At the r2SCAN + a Boltzmann size-effect model level, L10 PdZn (P4/mmm) ((100) single crystal, transport along [010], fully diffuse surface scattering (p = 0)) (remark: not checked against measurements; its bulk resistivity comes from a calculation that missed its lab check) shows a thin-film resistivity at 295 K (5 nm thick) of 26.3 μΩ cm, a thin-film resistivity at 295 K (10 nm thick) of 16.0 μΩ cm and a thin-film resistivity at 295 K (20 nm thick) of 10.4 μΩ cm.
According to scalar-relativistic r2SCAN, a free pair of neutral potassium and silver atoms (lowest state identified, spin-unrestricted SCF) has a net number of unpaired spins (0.8 Å apart) of 0.00, a net number of unpaired spins (0.9 Å apart) of 0.00, a net number of unpaired spins (1 Å apart) of 0.00, a net number of unpaired spins (1.1 Å apart) of 0.00, a net number of unpaired spins (1.2 Å apart) of 0.00 and a net number of unpaired spins (1.3 Å apart) of 0.00.
At the ωB97M-V/SMD//B3LYP-D4 with no outer waters level, aqueous [MoO2(C3H3O4)(OH)(H2O)] (distorted octahedral, singlet, ligand bound by 2 carboxyl O, protonated at carboxyl O; ligand, in any protonation state: malonate) shows an intrinsic atomic orbital charge on Mo of 1.88 e, an intrinsic atomic orbital charge on the malonate ligand of -0.47 e, an intrinsic atomic orbital charge on the hydroxide ligand of -0.35 e, a mean intrinsic atomic orbital charge per oxo ligand of -0.57 e, an intrinsic atomic orbital charge on the water ligand of 0.08 e and an intrinsic atomic orbital charge on the most positive H of 0.439 e.
At the HSE06-D3(BJ)//r2SCAN+rVV10 level, the etch step (*NH)2(*O)SiF + HF(g) → (*NH)2SiF2 + *OH (HF breaking the Si-O back bond) on a-Si₂N₂O with coverages of 1.7 nm⁻² for NH₂, 3.4 nm⁻² for OH and 3.4 nm⁻² for NH (at the Si initially coordinated to one F (1.59 Å), one O (1.64 Å) and two N (1.69, 1.71 Å), cleavage of its 1.64 Å bond, 1.18 nm² surface cell) (remark: r2SCAN+rVV10 missed its lab check on barriers; its edge-sharing tetrahedra may be unusually reactive; one patch of a glass that a learned potential made; one site of one small amorphous model; the surface is metastable, as it has a lower form) shows an activation barrier (from the adsorbed state) of 1.45 eV, a transition-state energy (relative to the separated reactants) of 1.04 eV and a reverse barrier of 1.65 eV.
According to ωB97X-D3(BJ), gaseous Me2NNH2 (name: 1,1-dimethylhydrazine) has a zero-point energy of 2.997 eV.
At the DFT-r2SCAN level, a zinc interstitial defect (Znᵢ) in Si₂CN₄ (silicon carbodiimide nitride) (Aea2) shows a distance from the Zn atom to its nearest neighbour, N (charge +2) of 2.05 Å and a distance from the Zn atom to its nearest neighbour, C (charge 0) of 2.59 Å.
At the HISS level, rhodium on a lattice site (Rh_Si) in diamond cubic silicon (spin state with total moment 1 μB for defect charge 0 and 0 μB for defect charge -1) (remark: such values missed their lab check) shows a relaxation energy (charge 0, from the geometry of charge -1) of 0.21 eV, a Huang Rhys factor (charge 0, from the geometry of charge -1) of 11, an effective phonon energy (charge 0, along the 0/-1 configuration coordinate) of 18 meV, a relaxation energy (charge -1, from the geometry of charge 0) of 0.20 eV, a Huang Rhys factor (charge -1, from the geometry of charge 0) of 11 and an effective phonon energy (charge -1, along the 0/-1 configuration coordinate) of 19 meV.
According to ωB97M(2)//PBE0-D3(BJ), the gas-phase reaction Al(CH2CHCH2)(CH3)2 → AlH(CH3)2 + CH2CCH2 (remark: the same calculation in ωB97M-V missed its lab check on main-group barriers; a bond opens before this saddle, over an unknown barrier) has an activation enthalpy at 298 K (one step) of 187.6 kJ/mol.
At the DD-r2SCAN level, a magnesium dopant on a silicon site (Mg_Si) in 4H-silicon carbide (P6₃mc) (quasi-cubic Si site, spin moment 3 μB in charge state +1 and 2 μB in charge state 0) (remark: such values missed their lab check) shows a relaxation energy (charge +1, from the geometry of charge 0) of 0.32 eV, a Huang Rhys factor (charge +1, from the geometry of charge 0) of 4.7, an effective phonon energy (charge +1, along the +1/0 configuration coordinate) of 57 meV, a relaxation energy (charge 0, from the geometry of charge +1) of 0.36 eV, a Huang Rhys factor (charge 0, from the geometry of charge +1) of 4.9 and an effective phonon energy (charge 0, along the +1/0 configuration coordinate) of 64 meV.
At the LAK level, CsCu₄S₃ (P4/mmm) (r2SCAN-relaxed structure) shows a mean Fermi velocity of 2.43 ×10⁵ m/s.
At the r2SCAN+rVV10 on rev-vdW-DF2 geometries level, an ordered monolayer of the sulfonic acid C10H5F17O3S (R-SO3H → RSO3* + H*, R = 1H,1H,2H,2H-perfluorodecyl, H* on a surface anion) on bare α-Al2O3(0001) (remark: not checked against measurements; a small difference, which magnifies errors) shows a reaction energy per added molecule (on going from 2.56 to 3.41 per nm², negative if favourable) of -3.9 eV.
At the DFT-r2SCAN level, the silicon self-interstitial (Siᵢ) in α-quartz silicon dioxide (P3₂21) (spin state with total moment 1 μB for defect charge +3 and 0 μB for defect charge +2) (remark: one charge is never the lowest (negative U); an unsure charge correction) shows a mass-weighted displacement ΔQ between the charge states (+3/+2) of 3.64 amu^½ Å and a largest displacement of an atom between the charge states (+3/+2) of 0.29 Å.
At the ωB97M-V/SMD//B3LYP-D4 with 12 explicit outer waters level, aqueous [Ru(C5H8NO2)(H2O)4]²⁺ (octahedral, doublet, ligand bound by 1 amine N and 1 carboxyl O; ligand, in any protonation state: L-prolinate) shows a total intrinsic atomic orbital charge on the outer waters of 0.59 e.
At the transition-state theory on RPBE with PBEsol's prefactor level, Rh adatom on Rh(111), 3% biaxial compression (remark: not checked against measurements; only a scale, as the barrier is under 3 kT) shows a rate per path of hopping in the easiest direction (400 °C) of 1.7e+11 s⁻¹.
According to ωB97X-D3(BJ), gaseous HfCp2(OH) (name: bis(cyclopentadienyl)(hydroxo)hafnium) has a zero-point energy of 4.958 eV.
At the RPBE-D3//r2SCAN+rVV10 level, atomic H adsorbed on fluorinated rutile TiO2(110), with 5.2 terminal F and 5.2 bridging F per nm² (0.87/nm² coverage) (remark: not checked against measurements; a self-trapped state could be lower; the gap nearly closes, so it's sensitive to the cell and method; depends on the slab's thickness; the surface is metastable, as it has a lower form) shows an adsorption energy (negative if bound) of -2.79 eV and an adsorption energy (against half a free H2 molecule) of -0.50 eV.
According to r2SCAN+rVV10, the wurtzite polymorph of ZnO missing 2.08% of its lattice oxygen with the resulting vacancies uncompensated (fully relaxed Zn₄₈O₄₇ supercell) (remark: this method missed its lab check) has an optical permittivity perpendicular to c of 4.41 and an optical permittivity along c of 4.49.
At the r2SCAN+rVV10 level, Hf₀.₅Zr₀.₅O₂:Ce (6.25 cat%) in the monoclinic P21/c phase (εxx = εyy = 0% referred to the polar phase's (001) plane, this phase's own lowest-energy orientation, one SQS realization, Hf₁₅Zr₁₅Ce₂O₆₄) shows a monoclinic angle of 98.5 degrees, a volume per cation site of 34.88 Å³ and a mean in-plane stress (positive if tensile) of -0.9 GPa.
According to LAK + Boltzmann transport with a constant mean free path, Zr₃Cu₄Si₂ (P-62m) (r2SCAN-relaxed structure) (remark: the same calculation in r2SCAN missed its lab check; a component's sign depends on the scattering that is assumed) has an ordinary weak-field Hall coefficient at 295 K (negative if electron-like) (field along a) of -7.61 ×10⁻¹⁰ m³/C, an ordinary weak-field Hall coefficient at 295 K (negative if electron-like) (field along c) of -1.12 ×10⁻¹⁰ m³/C and an ordinary weak-field Hall coefficient at 295 K (negative if electron-like) (averaged over directions) of -5.45 ×10⁻¹⁰ m³/C.
According to DFT-r2SCAN, an O atom (neighbours Ga at 1.82 Å (which has 4 O), Zn at 1.87 Å (4 O), Zn at 1.90 Å (4 O); 2.68 Å from the defect) at interstitial H (charge -1; as H on metal; nearest metals Zn at 1.6 Å, Zn at 1.6 Å, In at 2.7 Å, Zn at 3.1 Å and Zn at 3.2 Å) in amorphous indium gallium zinc oxide with an atomic ratio of In:Ga:Zn = 1:3:6 (remark: such values missed their lab check; a learned potential made the glass; usually not the lowest form at this charge; includes a lasting rearrangement of the glass) has a quadrupole coupling C_Q of ¹⁷O of 4.67 MHz and a field-gradient asymmetry η of 0.30.
According to LAK on r2SCAN geometries, an O atom (bonded to 2 In and 1 Ga; to 3 In and 1 Ga without the defect; 2.85 Å from the defect) at an O vacancy (charge 0; the missing O was bonded to 2 In and 1 Ga; nearest metals Ga at 1.6 Å, In at 2.0 Å, In at 2.2 Å, Ga at 3.0 Å and In at 3.5 Å) in amorphous ternary oxide containing indium and gallium in a mole ratio of 3 to 1 (remark: such values missed their lab check; a learned potential made the glass) has a quadrupole coupling C_Q of ¹⁷O of 3.22 MHz.
According to binary-encounter-Bethe (BEB) theory on Hartree-Fock orbitals with an ωB97M-V threshold, gaseous In(Me-amd) (name: (N,N'-dimethylacetamidinato)indium) (remark: not checked against measurements) has a peak total electron-impact ionization cross section of 18.5 Å² and an electron energy at the peak of the ionization cross section of 75 eV.
At the rev-vdW-DF2 level, the reaction CH2OH* → CHOH* + H* on Mo(321) (remark: not checked against measurements) shows a reaction energy (each species adsorbed separately) of -0.15 eV.
At the detailed balance with unit sticking on optB88-vdW//rev-vdW-DF2 level, adsorbed Al(C₂H₅)F₂ on Al/Ir-terminated IrAl(110) (remark: the same calculation in rev-vdW-DF2 missed its lab check on binding energies) shows a log10 of the desorption rate constant in s⁻¹ (200 °C) of -5.0, a log10 of the desorption rate constant in s⁻¹ (300 °C) of -1.0 and a log10 of the desorption rate constant in s⁻¹ (400 °C) of 1.8.
At the LAK on r2SCAN geometries level, an In atom (bonded to 5 O; 3.28 Å from the defect) at interstitial H (charge -1; as H on metal; nearest metals Ga at 1.6 Å, Ga at 1.7 Å, Ga at 2.9 Å, Ga at 3.1 Å and Ga at 3.2 Å) in amorphous indium gallium zinc oxide with an atomic ratio of In:Ga:Zn = 1:4:1 (remark: such values missed their lab check, which had only other elements; a learned potential made the glass; usually not the lowest form at this charge) shows a quadrupole coupling C_Q of ¹¹⁵In of -220 MHz.
According to scalar-relativistic r2SCAN, an isolated pair of neutral Cu and Sn atoms (lowest electronic state found, spin-unrestricted) has a net number of unpaired spins (0.3 Å apart) of 1, a net number of unpaired spins (0.35 Å apart) of 1, a net number of unpaired spins (0.4 Å apart) of 1, a net number of unpaired spins (0.45 Å apart) of 1, a net number of unpaired spins (0.5 Å apart) of 1 and a net number of unpaired spins (0.6 Å apart) of 1.
According to HSE06 ΔSCF, an O atom (bonded to 3 Al at 1.74 to 1.93 Å; 2.8 Å from the defect's centre; 3.5 Å into the amorphous Al2O3 from the interface) at an O vacancy (charge 0; 5.4 Å into the amorphous Al2O3 from the interface) in a stack of amorphous Al₂O₃ on (-201) β-Ga₂O₃ (remark: atoms' shifts narrowly missed their lab check; one small model of the interface; the glass has partly ordered; includes this model's interface dipole) has a core-level O 1s binding-energy shift (relative to the mean line inside the β-Ga2O3 without the defect) of -0.34 eV.
At the DFT-HSE06 level, near-interface V_O in a HfO₂/SiO₂/Si(001) heterostructure (1.6 Å into the amorphous SiO2 from interface 2, the first interface of SiO2 with HfO2, at a site bonded to 2 Si) (remark: one site in one model) shows a net spin moment (charge state 0) of 0.00 μB and a shortest distance across the vacancy, Si-Si (charge state 0) of 2.38 Å.
According to HSE06 on r2SCAN geometries, an In atom (neighbours O at 2.14, 2.14, 2.21 and 2.27 Å; nearest metal In at 3.40 Å; 2.09 Å from the defect) with the most spin in its sphere at an O vacancy holding two H (charge +1; as H2; the missing O was bonded to 2 In and 2 Zn; nearest metals In at 2.1 Å, Zn at 2.3 Å, In at 2.6 Å, Zn at 3.0 Å and Ga at 3.4 Å) in amorphous indium gallium zinc oxide with an atomic ratio of In:Ga:Zn = 1:1:2 (remark: not checked against measurements; a learned potential made the glass; it may ionize in a larger cell; this method's Ga and In couplings were 30 to 70% too small in two measured radicals; the isotropic part lacks core polarization; this form is never the stable one in HSE06) has an isotropic ¹¹⁵In hyperfine coupling of 5823 MHz, a principal ¹¹⁵In hyperfine value (smallest in size) of 5738 MHz, a principal ¹¹⁵In hyperfine value (middle in size) of 5743 MHz and a principal ¹¹⁵In hyperfine value (largest in size) of 5988 MHz.
According to rev-vdW-DF2, the sublimation Sm(C2H12B2N)3(s) → Sm(C2H12B2N)3(g) (C2H12B2N has SMILES [BH3-][N+]([BH3-])(C)C) (chain polymer in P21/c, Z(primitive) = 4) (remark: this method missed its lab check on differences between like compounds; this functional's sublimation energies depend on the pseudopotentials) has a static sublimation energy (no vibrations) of 137.1 kJ/mol and a sublimation enthalpy at 298 K (estimated as the static energy minus 2RT) of 132.1 kJ/mol.
According to ωB97M-V//ωB97X-D3(BJ), the gas-phase dissociation tBu-amd⁻ → (CH3)3CNCNC(CH3)3 + CH3⁻ (parent molecule: the neutral radical of the N,N'-di-tert-butylacetamidinato ligand) (remark: not checked against measurements) has a dissociation energy at 0 K of 2.56 eV.
At the ωB97M-V//PBE0-D3(BJ) level, the gas-phase reaction Zr(NH2)3(NMe2) → Zr(NH2)3 + NMe2 (remark: not checked against measurements) shows a bond dissociation enthalpy at 298 K of 361.7 kJ/mol, a Gibbs energy of reaction at 298 K and 1 bar of 311 kJ/mol, a Gibbs energy of reaction at 500 K and 1 bar of 275 kJ/mol and a Gibbs energy of reaction at 700 K and 1 bar of 240 kJ/mol.